Relaxed structures from a DFT study of N on O's site near the interface of SiO2 on the polar faces of GaN

They can include metastable forms and reference structures, such as a clean host or a free molecule. Learned potentials proposed many of the starting structures, and made any amorphous part.

A periodic cell (Ga158H12N151O145Si66, charge +2, net moment 1 μB), relaxed in HSE06:
532
Lattice="11.0371 11.4701 0 -11.9201 11.4701 0 0.483 -0.349 25.1699" pbc="T T T"
N -9.146 8.894 0.431
N -3.023 7.225 0.484
N -3.369 18.707 0.529
N 4.583 11.034 0.627
N -6.865 11.19 0.612
N -2.117 4.186 0.693
N 0.089 6.513 0.726
N 5.474 7.962 0.693
N -6.056 8.056 0.67
N 2.359 8.647 0.749
N -2.506 15.669 0.696
N -5.66 16.429 0.733
N 5.806 16.353 0.718
N 2.807 17.224 0.689
N -0.276 17.97 0.715
N -0.739 9.559 0.828
N 1.472 11.891 0.812
N 0.599 14.936 0.825
N -1.176 21.065 0.829
N -1.165 1.199 0.899
N 1.005 3.504 0.854
N 3.159 5.823 0.852
N 7.736 10.348 0.857
N -3.735 10.372 0.856
N -10.009 11.985 0.851
N -1.574 12.661 0.898
N -4.694 13.439 0.883
N 6.746 13.382 0.88
N 3.682 14.17 0.955
N -7.789 14.256 0.975
Ga -7.382 9.401 1.209
Ga -3.478 5.449 1.253
Ga -6.463 6.23 1.344
Ga -1.264 7.753 1.296
Ga -4.28 8.568 1.322
Ga -10.415 10.131 1.319
Ga 1.032 10.094 1.341
Ga -3.845 16.93 1.29
Ga 1.483 18.562 1.258
Ga -1.581 19.234 1.292
Ga -2.514 2.431 1.434
Ga -0.393 4.747 1.365
Ga 7.269 8.542 1.365
Ga 4.218 9.311 1.372
Ga -5.134 11.618 1.397
Ga 6.321 11.579 1.388
Ga 3.292 12.333 1.366
Ga -8.185 12.406 1.374
Ga -2.9 13.916 1.44
Ga 2.353 15.479 1.414
Ga -0.751 16.226 1.356
Ga 0.558 1.726 1.507
Ga 2.751 4.003 1.467
Ga 4.999 6.216 1.459
Ga -2.001 10.901 1.504
Ga 9.475 10.902 1.501
Ga 0.158 13.172 1.482
Ga -6.009 14.698 1.508
Ga 5.442 14.665 1.514
Ga 1.743 6.946 1.61
N -3.418 5.509 3.243
N -7.372 9.347 3.207
N 1.48 18.537 3.238
N -0.339 4.736 3.323
N -6.479 6.274 3.288
N -1.23 7.781 3.27
N 7.206 8.533 3.297
N -4.282 8.553 3.271
N 4.121 9.294 3.301
N -10.44 10.096 3.275
N 1.045 10.057 3.286
N -5.149 11.615 3.344
N 6.316 11.588 3.342
N 3.25 12.35 3.332
N -8.228 12.389 3.337
N 2.343 15.458 3.346
N -0.75 16.206 3.308
N -3.843 16.979 3.256
N -1.641 19.261 3.257
N 0.584 1.695 3.42
N 2.769 3.991 3.388
N 4.989 6.256 3.367
N -2.04 10.853 3.418
N 9.428 10.853 3.417
N 0.168 13.148 3.399
N -2.944 13.92 3.382
N 8.509 13.911 3.379
N -6.03 14.686 3.417
N 5.433 14.667 3.424
N 1.862 7.019 3.47
Ga -6.061 8.066 3.915
Ga -9.112 8.837 3.926
Ga 2.792 17.254 3.936
Ga -0.289 18.002 3.91
Ga -1.187 1.18 4.032
Ga 0.994 3.485 4.018
Ga -2.117 4.243 3.966
Ga -5.163 5.009 3.971
Ga 3.234 5.745 4.048
Ga 0.054 6.507 4.02
Ga -2.988 7.271 3.95
Ga 5.452 8.037 4.001
Ga 2.356 8.826 4.012
Ga -0.73 9.546 3.972
Ga -3.83 10.328 3.974
Ga 7.651 10.325 3.987
Ga -6.92 11.1 3.962
Ga 4.562 11.091 3.998
Ga 1.483 11.85 3.979
Ga -9.998 11.869 3.973
Ga -1.609 12.649 4.026
Ga -4.708 13.39 4.011
Ga 6.75 13.377 4.01
Ga -7.816 14.167 4.015
Ga 3.65 14.157 3.996
Ga 0.58 14.951 3.987
Ga -2.515 15.719 3.967
Ga -5.576 16.47 4.012
Ga -3.379 18.739 3.959
Ga -1.155 21.031 3.958
N 0.999 3.471 5.94
N -2.108 4.247 5.912
N -5.171 5.007 5.914
N 0.109 6.518 5.949
N -2.975 7.282 5.904
N 5.441 8.046 5.94
N -6.049 8.058 5.883
N -9.119 8.838 5.883
N 2.359 8.833 5.943
N -0.722 9.557 5.913
N -3.834 10.329 5.921
N 7.644 10.325 5.931
N -6.923 11.1 5.918
N 4.553 11.09 5.941
N 1.459 11.849 5.921
N -10.017 11.863 5.917
N -4.735 13.397 5.94
N 6.735 13.386 5.939
N 3.64 14.164 5.94
N 0.566 14.934 5.914
N -2.535 15.722 5.908
N -5.599 16.478 5.942
N 2.796 17.239 5.878
N -0.3 17.997 5.872
N -3.399 18.75 5.908
N -1.161 21.035 5.901
N -1.188 1.169 5.969
N 3.243 5.759 5.96
N -1.622 12.639 5.964
N -7.83 14.175 5.955
Ga 1.905 7.036 6.546
Ga -2.968 13.929 6.54
Ga 8.498 13.925 6.543
Ga 2.317 15.472 6.549
Ga -0.757 16.206 6.532
Ga 1.478 18.516 6.501
Ga -1.63 19.266 6.543
Ga 0.599 1.675 6.577
Ga 2.752 3.986 6.592
Ga -0.34 4.719 6.571
Ga -3.427 5.512 6.597
Ga -6.489 6.279 6.565
Ga 5.003 6.267 6.621
Ga -1.223 7.801 6.574
Ga -4.292 8.555 6.573
Ga 7.21 8.551 6.596
Ga -7.358 9.319 6.569
Ga 4.126 9.314 6.611
Ga -10.451 10.089 6.577
Ga 1.017 10.089 6.607
Ga -2.058 10.827 6.552
Ga 9.426 10.824 6.553
Ga -5.155 11.607 6.567
Ga 6.325 11.603 6.581
Ga -8.259 12.37 6.559
Ga 3.214 12.369 6.565
Ga 0.163 13.15 6.571
Ga -6.05 14.69 6.573
Ga 5.42 14.692 6.551
Ga -3.848 16.982 6.609
N 1.491 18.518 8.425
N 0.61 1.67 8.526
N 2.717 4.007 8.519
N -0.339 4.71 8.5
N 1.929 7.044 8.461
N -1.219 7.801 8.512
N -4.28 8.559 8.531
N 7.207 8.556 8.547
N -7.347 9.317 8.537
N -2.041 10.814 8.494
N 9.441 10.812 8.494
N -5.151 11.611 8.516
N 6.328 11.609 8.526
N -8.273 12.375 8.502
N 3.203 12.371 8.506
N 0.171 13.141 8.521
N -2.992 13.927 8.462
N 8.482 13.925 8.464
N -6.07 14.702 8.511
N 5.405 14.701 8.492
N 2.279 15.484 8.484
N -0.774 16.187 8.47
N 4.55 17.745 8.523
N -1.649 19.27 8.489
N 0.58 21.565 8.546
N -3.446 5.51 8.555
N 4.997 6.271 8.565
N 4.135 9.315 8.568
N 1.017 10.093 8.569
N -3.881 16.979 8.563
Ga 0.156 6.52 9.023
Ga -1.647 12.645 9.018
Ga 9.83 12.645 9.018
Ga -0.276 17.991 9.004
Ga -2.111 4.22 9.143
Ga -6.928 11.133 9.118
Ga 4.55 11.137 9.133
Ga -4.749 13.418 9.132
Ga 6.724 13.422 9.128
Ga -7.865 14.196 9.073
Ga 3.609 14.202 9.054
Ga -2.539 15.691 9.137
Ga 1.898 20.267 9.136
Ga 0.975 3.455 9.211
Ga 3.218 5.77 9.201
Ga -2.973 7.284 9.208
Ga -6.017 8.027 9.203
Ga 5.471 8.027 9.228
Ga 2.338 8.795 9.16
Ga -0.735 9.547 9.223
Ga -3.803 10.343 9.168
Ga 7.682 10.344 9.171
Ga -10.008 11.867 9.231
Ga 1.469 11.87 9.238
Ga 0.539 14.934 9.187
Ga 5.821 16.458 9.238
Ga 2.777 17.245 9.17
Ga -3.396 18.753 9.206
Ga -1.165 21.015 9.209
Ga -5.647 16.454 9.263
N 0.221 6.523 10.884
N -1.685 12.656 10.891
N 9.793 12.658 10.89
N 3.541 14.233 10.931
N -0.221 17.992 10.868
N -7.931 14.23 10.95
N -2.126 4.209 11.075
N 3.229 5.767 11.117
N 2.38 8.801 11.099
N -3.739 10.37 11.111
N 7.746 10.372 11.11
N -6.946 11.152 11.092
N 4.533 11.157 11.105
N -4.793 13.426 11.072
N 6.681 13.432 11.07
N -2.563 15.677 11.073
N 2.784 17.238 11.089
N 1.935 20.272 11.08
N 0.894 3.43 11.224
N -2.974 7.271 11.177
N -5.997 8.052 11.218
N 5.487 8.057 11.235
N -0.696 9.488 11.244
N 0.454 14.904 11.204
N 5.77 16.43 11.246
N -3.406 18.74 11.174
N -1.128 20.959 11.241
N -9.989 11.879 11.279
N 1.487 11.88 11.288
N -5.704 16.429 11.27
Ga -7.349 9.344 11.465
Ga 4.132 9.349 11.482
Ga -0.38 4.846 11.619
Ga -0.817 16.318 11.612
Ga 0.433 1.571 11.71
Ga -1.136 7.597 11.678
Ga -1.945 10.911 11.682
Ga 9.542 10.911 11.672
Ga -5.124 11.631 11.692
Ga 6.36 11.635 11.685
Ga -8.169 12.517 11.729
Ga 3.306 12.527 11.732
Ga -0.008 13.048 11.698
Ga -2.999 13.885 11.663
Ga 8.478 13.887 11.66
Ga -6.197 14.588 11.724
Ga 5.272 14.595 11.707
Ga -1.57 19.068 11.673
Ga 2.717 3.998 11.794
Ga -3.467 5.452 11.772
Ga 1.895 7.001 11.797
Ga 2.275 15.473 11.779
Ga -3.898 16.923 11.778
Ga 1.454 18.473 11.775
Ga -4.213 8.621 11.881
Ga 7.278 8.621 11.876
Ga 1.087 10.032 11.906
Ga 0.656 21.505 11.907
Ga 4.91 6.276 11.981
Ga 4.464 17.74 11.958
O -0.869 6.055 13.062
O -1.303 17.524 13.062
O -0.988 11.793 13.185
O 10.521 11.812 13.174
O -7.023 13.511 13.192
O 4.418 13.533 13.182
H 2.735 3.928 13.321
H 1.682 6.924 13.31
H 2.288 15.408 13.308
H 1.233 18.406 13.287
O -5.314 11.282 13.422
O 6.207 11.303 13.42
O -3 13.454 13.42
O 8.496 13.461 13.418
O -3.31 5.311 13.56
O 1.426 9.705 13.641
O -10.005 9.762 13.648
O -3.744 16.789 13.567
O -4.09 8.939 13.671
O 7.428 8.944 13.661
O 4.755 6.452 13.8
O 4.315 17.848 13.782
Si -1.895 5.589 14.249
Si -2.124 12.393 14.25
Si 9.38 12.403 14.241
Si -2.323 17.047 14.252
Si -4.437 10.352 14.388
Si 7.084 10.357 14.374
O -3.024 11.128 14.737
O 8.502 11.123 14.724
Si -6.975 13.876 14.797
Si 4.49 13.902 14.786
Si -9.115 9.486 14.943
Si 2.335 9.483 14.932
O 3.539 10.589 14.857
O -5.899 15.103 14.901
O 5.594 15.104 14.866
O -1.785 15.706 14.947
O 2.687 19.535 14.93
O -1.354 4.261 14.965
O 3.064 8.048 15.031
O -7.957 10.63 14.982
Si 3.894 6.667 15.15
Si 3.455 18.127 15.12
O 2.817 5.445 15.306
O -1.893 6.834 15.283
O -8.447 14.329 15.279
O 3.048 14.379 15.329
O 2.344 16.939 15.32
O -2.315 18.264 15.317
O -0.912 1.683 15.459
O -1.369 13.141 15.466
O 0.958 3.495 15.668
O -5.407 10.224 15.693
O 6.095 10.228 15.665
O 4.962 12.648 15.669
O -6.501 12.656 15.73
O 0.519 14.947 15.684
Si -0.607 3.207 15.927
Si 2.481 3.979 15.889
Si 4.72 11.059 15.87
Si -1.049 14.662 15.93
Si 2.024 15.479 15.933
O -4.143 5.832 16.031
Si -6.758 11.072 15.978
O -4.584 17.282 16.06
Si -5.176 15.759 16.196
Si 6.31 15.775 16.158
O 1.445 9.692 16.252
O 1.047 21.044 16.283
Si -3.002 6.94 16.439
O -6.731 6.754 16.538
Si -3.439 18.383 16.458
O 4.758 6.745 16.564
O -3.36 8.509 16.666
O 8.129 8.487 16.657
O -4.045 14.743 16.724
O 7.442 14.761 16.694
O -1.12 9.97 16.759
O -1.474 21.279 16.825
O -6.317 15.881 17.343
O 5.158 15.887 17.295
Si 0.34 9.621 17.392
O 4.186 10.801 17.37
O -1.149 3.344 17.464
O 2.66 4.032 17.471
Si 8.972 9.616 17.467
Si -2.561 9.685 17.454
O -7.242 10.827 17.504
O -1.593 14.818 17.466
O 2.145 15.567 17.521
Si -0.003 21.019 17.473
O 8.084 10.953 17.648
O -3.521 10.965 17.686
Si 4.796 17.374 17.849
Si 5.226 5.897 17.887
O -2.407 6.458 17.863
O -2.862 17.936 17.902
Si -2.679 3.192 18.032
O 0.28 8.119 18.039
Si -3.114 14.659 18.055
O 0.064 19.585 18.244
O -10.664 10.742 18.518
O 0.755 10.744 18.504
O -4.916 6.403 18.685
Si 2.652 4.851 18.837
O 6.548 6.381 18.756
O -3.34 13.274 18.836
O 8.113 13.271 18.799
O 3.985 5.779 18.919
Si 4.397 11.319 18.874
Si 7.526 11.779 18.937
Si 2.283 16.304 18.93
O 3.601 17.248 18.924
O 1.327 5.777 18.973
Si -3.386 5.945 19.047
O 9.322 9.174 18.995
O -2.124 9.259 18.964
Si -7.099 11.374 19.015
Si -3.985 11.808 19.003
O 5.932 11.759 19.049
O -3.145 4.341 19.086
O 3.502 12.639 19.149
O -3.582 15.808 19.11
Si -3.823 17.41 19.094
O -5.572 11.859 19.194
O -8.03 12.691 19.225
O 1.009 17.256 19.238
Si 0.828 7.276 19.306
Si 0.55 18.77 19.555
O 2.162 8.08 19.739
O 3.976 10.064 19.841
O 2.699 3.681 19.932
Si -10.828 11.3 20.029
Si 0.666 11.299 20.023
O 2.428 15.086 19.968
O -7.499 10.168 20.053
O 1.511 1.38 20.202
Si 2.675 13.521 20.234
Si -8.961 13.589 20.206
O 1.823 19.553 20.175
Si -2.106 10.123 20.334
Si 9.342 10.089 20.333
O -3.408 11.068 20.335
O 8.056 11.056 20.297
O 1.206 12.801 20.269
O -2.923 6.606 20.441
O -0.301 7.159 20.495
O -0.855 11.133 20.515
O 10.602 11.08 20.48
O -3.317 18.037 20.501
Si 2.773 9.296 20.578
O -0.688 18.664 20.619
Si -8.663 9.412 20.906
O 1.598 10.344 20.949
O -9.887 10.46 21.036
Si -1.736 7.368 21.226
Si -2.144 18.849 21.268
O -2.04 8.946 21.427
O -2.538 20.41 21.461
O 3.564 13.537 21.584
O -8.189 13.672 21.619
O 3.099 8.604 22.028
O -8.246 8.973 22.422
O 4.853 11.382 22.384
O -6.293 12.016 22.512
O -1.832 6.769 22.774
Si 4.423 12.88 22.764
Si -7.221 13.27 22.807
O -2.128 18.302 22.837
O 0.771 7.75 23.279
Si 2.101 8.631 23.273
O 5.452 8.724 23.429
O 2.304 5.361 23.547
O -5.81 9.086 23.451
O 5.63 13.69 23.481
O -6.432 14.568 23.451
O 4.503 15.971 23.473
O 1.927 16.562 23.526
O 0.708 19.17 23.532
O -1.717 2.221 23.621
O -3.118 4.427 23.62
O -0.418 4.573 23.555
O -4.518 6.631 23.614
O -2.028 13.685 23.617
O -3.453 15.816 23.571
O -0.791 16.077 23.56
O 1.102 1.2 23.745
O 4.889 6.136 23.73
O 0.725 12.51 23.665
O -4.728 17.92 23.666
O 8.195 8.607 23.845
O -3.184 8.663 23.816
O 1.937 10.123 23.824
Ga 5.524 10.513 23.789
O 9.858 10.644 23.823
Ga -5.842 10.847 23.797
O 7.241 11.097 23.811
O -4.066 11.277 23.847
O 3.855 18.432 23.782
Si 1.889 20.213 23.77
Ga 0.594 6.005 23.892
Si -2.959 7.077 23.901
O -9.76 10.258 23.874
O -1.523 10.604 23.854
O 3.291 12.537 23.946
Ga 6.162 15.45 23.922
Ga 0.373 17.409 23.918
Si -1.708 3.76 24.043
O -8.244 12.635 23.953
Si -2.035 15.218 24.044
Ga -5.199 15.812 23.976
Si -3.223 18.555 23.973
Ga -0.637 0.882 24.097
Si 5.905 7.394 24.105
Si -5.736 7.646 24.065
Ga -1.011 12.315 24.095
Si 3.374 16.895 24.06
Si 1.956 11.699 24.225
Si 8.414 10.147 24.263
Si -3.006 10.178 24.263
Si -9.595 11.807 24.268
Si 3.436 6.017 24.398
N 2.96 7.811 24.647
H 1.489 3.084 25.004
H -0.343 9.322 24.984
H -4.171 13.029 25.033
H 7.19 13.007 25.026
H 1.093 14.555 24.973
H -0.744 20.815 24.983
H 4.223 13.826 25.109
H -7.261 13.974 25.132
